- clean Ru(0001), reaction [C2H5O]* + Hf(NEtMe)4 → NEtMe* + [C2H5O]Hf(NEtMe)3 (Hf(NEtMe)4 = tetrakis(ethylmethylamido)hafnium) at a full inhibitor layer of ethanol (bound by EtOH → C2H5O* + ½ H2; 5.7 per nm²), less one molecule per cell,, 1.57 nm² cell, gas at 10 Pa: transition-state theory on r²SCAN+rVV10 (remark: not checked against measurements; an unconfirmed saddle; the separated products may be too high; the top may be a constrained point on the way into the layer; with estimated vibrations) log10 of the site-normalized net reaction rate in s⁻¹ at 150 °C, with competing channels neglected -13.5, log10 of the site-normalized net reaction rate in s⁻¹ at 250 °C, with competing channels neglected -12.3, log10 of the site-normalized net reaction rate in s⁻¹ at 350 °C, with competing channels neglected -11.4
- clean W(110), reaction HfCl4 → HfCl3* + Cl* at a full inhibitor layer of trichloro(propyl)silane (bound by Si(nPr)Cl3 → SiC3H7* + 3 Cl*; 1.3 per nm²), 1.48 nm² cell, gas at 10 Pa: transition-state theory on r²SCAN+rVV10 (remark: not checked against measurements; from a constrained structure, not a true saddle; the inhibitors move aside, over an unknown barrier; with estimated vibrations) log10 of the site-normalized net reaction rate in s⁻¹ at 150 °C, with competing channels neglected 4.2, log10 of the site-normalized net reaction rate in s⁻¹ at 250 °C, with competing channels neglected 4.1, log10 of the site-normalized net reaction rate in s⁻¹ at 350 °C, with competing channels neglected 3.8
- amorphous SiO2 surface with an OH density of 4.1 nm⁻², reaction [C6H4N3]* + RuO4 → [C6H4N3]O2RuO2* at a full inhibitor layer of benzotriazole (bound by benzotriazole + OH* → C6H4N3* + H2O; 2.1 per nm²), 1.45 nm² cell, gas at 10 Pa: transition-state theory on optB88-vdW//r²SCAN+rVV10 (remark: not checked against measurements; one patch of a glass that a learned potential made; the product can fall back, so it assumes a further step that takes 1 s; the slab has a lower form; with estimated vibrations) log10 of the site-normalized net reaction rate in s⁻¹ at 150 °C, with competing channels neglected -4.2, log10 of the site-normalized net reaction rate in s⁻¹ at 250 °C, with competing channels neglected -5.7, log10 of the site-normalized net reaction rate in s⁻¹ at 350 °C, with competing channels neglected -6.7
- amorphous Al2O3 surface with an OH density of 7.2 nm⁻², reaction [C2H3O2]* + WF6 → F* + [C2H3O2]WF5* at a full inhibitor layer of acetic acid (bound by AcOH + OH* → C2H3O2* + H2O; 5.4 per nm²), less one molecule per cell,, 1.11 nm² cell, gas at 10 Pa: transition-state theory on rev-vdW-DF2//r²SCAN+rVV10 (remark: not checked against measurements; one patch of a glass that a learned potential made; the product can fall back, so it assumes a further step that takes 1 s; the reference layer relaxed to a lower form; the slab has a lower form; with estimated vibrations) log10 of the site-normalized net reaction rate in s⁻¹ at 250 °C, with competing channels neglected -15.4, log10 of the site-normalized net reaction rate in s⁻¹ at 400 °C, with competing channels neglected -14.9, log10 of the site-normalized net reaction rate in s⁻¹ at 550 °C, with competing channels neglected -14.6
- amorphous HfO2 with 6.7 OH per nm², reaction [C4H9O3P]H* + Hf(OtBu)4 → [C4H9O3P]Hf(OtBu)3* + tBuOH (Hf(OtBu)4 = tetrakis(tert-butoxo)hafnium) at a full inhibitor layer of butylphosphonic acid (bound by BuPO3H2 + OH* → PC4H10O3* + H2O; 3.3 per nm²), less one molecule per cell,, 1.19 nm² cell, gas at 10 Pa: transition-state theory on ωB97M-V//r²SCAN+rVV10 (remark: not checked against measurements; crowded by its periodic images; one patch of a glass that a learned potential made; other bonds change too; with estimated vibrations) log10 of the site-normalized net reaction rate in s⁻¹ at 150 °C, with competing channels neglected 1.3, log10 of the site-normalized net reaction rate in s⁻¹ at 250 °C, with competing channels neglected -0.1, log10 of the site-normalized net reaction rate in s⁻¹ at 350 °C, with competing channels neglected -1.1
- bare TiN(100) slab, reaction C2H5O* + H2 → EtOH + H* at a full inhibitor layer of ethanol (bound by EtOH → C2H5O* + ½ H2; 6.7 per nm²), 1.78 nm² cell, gas at 10 Pa: transition-state theory on optB88-vdW//r²SCAN+rVV10 (remark: r2SCAN+rVV10 missed its lab check on layers' densities and losses; with estimated vibrations) log10 of the site-normalized net reaction rate in s⁻¹ at 150 °C, with competing channels neglected -18.8, log10 of the site-normalized net reaction rate in s⁻¹ at 250 °C, with competing channels neglected -13.8, log10 of the site-normalized net reaction rate in s⁻¹ at 350 °C, with competing channels neglected -10.4, log10 of the site-normalized net reaction rate in s⁻¹ at 450 °C, with competing channels neglected -8.0
- amorphous Ta2O5 surface with an OH density of 4.7 nm⁻², reaction [C5H7O2]* + Ru(tmm)(CO)3 → [C5H7O2]Ru(tmm)(CO)2* + CO (Ru(tmm)(CO)3 = tricarbonyl(trimethylenemethane)ruthenium) at a full inhibitor layer of acetylacetone (enol) (bound by Hacac + OH* → C5H7O2* + H2O; 3.1 per nm²), 1.27 nm² cell, gas at 10 Pa: transition-state theory on rev-vdW-DF2//r²SCAN+rVV10 (remark: not checked against measurements; an unconfirmed saddle; one patch of a glass that a learned potential made; the slab has a lower form; with estimated vibrations) log10 of the site-normalized net reaction rate in s⁻¹ at 150 °C, with competing channels neglected -20.0, log10 of the site-normalized net reaction rate in s⁻¹ at 250 °C, with competing channels neglected -16.3, log10 of the site-normalized net reaction rate in s⁻¹ at 350 °C, with competing channels neglected -13.8
- bare Cu(111), reaction C3H7Cl2Si* → C3H7* + Cl2Si* at a full inhibitor layer of trichloro(propyl)silane (bound by Si(nPr)Cl3 → SiC3H7Cl2* + Cl*; 2.0 per nm²), 1.48 nm² cell: transition-state theory on r²SCAN+rVV10 (remark: this method missed its lab check on layers' densities and losses; an unconfirmed saddle; the product can fall back, so it assumes a further step that takes 1 s; the products may lie far above their lowest places; with estimated vibrations) log10 of the site-normalized net reaction rate in s⁻¹ at 150 °C, with competing channels neglected -17.7, log10 of the site-normalized net reaction rate in s⁻¹ at 250 °C, with competing channels neglected -14.3, log10 of the site-normalized net reaction rate in s⁻¹ at 350 °C, with competing channels neglected -12.0, log10 of the site-normalized net reaction rate in s⁻¹ at 450 °C, with competing channels neglected -10.4
- clean Mo(110), reaction [C5H7O2]* + Ru(tmm)(CO)3 → [C5H7O2]Ru(tmm)(CO)2* + CO (Ru(tmm)(CO)3 = tricarbonyl(trimethylenemethane)ruthenium) at a full inhibitor layer of acetylacetone (enol) (bound by Hacac → C5H7O2* + ½ H2; 3.3 per nm²), less one molecule per cell,, 1.54 nm² cell, gas at 10 Pa: transition-state theory on r²SCAN+rVV10 (remark: not checked against measurements; from a constrained structure, not a true saddle; the constraint may raise the top; with estimated vibrations) log10 of the site-normalized net reaction rate in s⁻¹ at 150 °C, with competing channels neglected -7.1, log10 of the site-normalized net reaction rate in s⁻¹ at 250 °C, with competing channels neglected -6.3, log10 of the site-normalized net reaction rate in s⁻¹ at 350 °C, with competing channels neglected -5.7
- amorphous Si3N4 with 4.3×10¹⁴ cm⁻² NH2 and 4.3×10¹⁴ cm⁻² NH, reaction N-H* + Ru(EtCp)(NC4H4) → N-Ru(EtCp)* + pyrrole (Ru(EtCp)(NC4H4) = (ethylcyclopentadienyl)(pyrrolyl)ruthenium) at a full inhibitor layer of acetylacetone (enol) (bound by Hacac + NH2* → C5H7O2* + NH3; 3.4 per nm²), less one molecule per cell,, 1.16 nm² cell, gas at 10 Pa: transition-state theory on r²SCAN+rVV10 (remark: not checked against measurements; its edge-sharing tetrahedra may be unusually reactive; one patch of a glass that a learned potential made; the slab has a lower form; with estimated vibrations) log10 of the site-normalized net reaction rate in s⁻¹ at 150 °C, with competing channels neglected -21.7, log10 of the site-normalized net reaction rate in s⁻¹ at 250 °C, with competing channels neglected -17.9, log10 of the site-normalized net reaction rate in s⁻¹ at 350 °C, with competing channels neglected -15.3
- amorphous WO3 with 4.1 OH per nm² (a model of tungsten's native oxide), reaction O-H* + MoCl5 → O-MoCl4* + HCl at a full inhibitor layer of (dimethylamino)trimethylsilane (bound by SiMe3(NMe2) + H* → SiC3H9* + C2H7N; 2.7 per nm²), 1.46 nm² cell, gas at 10 Pa: transition-state theory on rev-vdW-DF2//r²SCAN+rVV10 (remark: not checked against measurements; a product has no bond to the surface, and might desorb; a surface atom is drawn up, over an unknown barrier; from a constrained structure, not a true saddle; its electronic state is in doubt; may be too low, as electrons probably enter the slab's coarsely sampled conduction band; one patch of a glass that a learned potential made; the true top may be higher; with estimated vibrations) log10 of the site-normalized net reaction rate in s⁻¹ at 250 °C, with competing channels neglected -20.3, log10 of the site-normalized net reaction rate in s⁻¹ at 400 °C, with competing channels neglected -15.8, log10 of the site-normalized net reaction rate in s⁻¹ at 550 °C, with competing channels neglected -13.0
- Mo native oxide, modeled as a-MoO3 with 4.1 OH/nm², reaction C4H9S* → C4H8 + SH* at a full inhibitor layer of butanethiol (bound by BuSH + OH* → C4H9S* + H2O; 4.1 per nm²), 1.46 nm² cell: transition-state theory on r²SCAN+rVV10 (remark: this method missed its lab check on layers' densities and losses; its electronic state is in doubt; may be too low, as electrons probably enter the slab's coarsely sampled conduction band; one patch of a glass that a learned potential made; the loss may only thin the layer) log10 of the site-normalized net reaction rate in s⁻¹ at 150 °C, with competing channels neglected -9.5, log10 of the site-normalized net reaction rate in s⁻¹ at 250 °C, with competing channels neglected -5.1, log10 of the site-normalized net reaction rate in s⁻¹ at 350 °C, with competing channels neglected -2.0, log10 of the site-normalized net reaction rate in s⁻¹ at 450 °C, with competing channels neglected 0.1